According to GGA-PBEsol, antisite disorder in Al8Mo3 (space group C2/m) (long-range order parameter 0.75, where 1 is ordered and 0 random) (remark: a cell changed shape, which a film might not allow) has a minimum Mo–Mo nearest-neighbor distance of 2.45 Å, a closest Mo···Al contact of 2.47 Å and a minimum Al–Al nearest-neighbor distance of 2.56 Å.